* LiScAu [Cmcm], (001) surface: r2SCAN+rVV10 surface energy per unit area 1.23 J/m²
* GdY₃O₆ [#206], (111) surface: r²SCAN surface energy per unit area 1.04 J/m²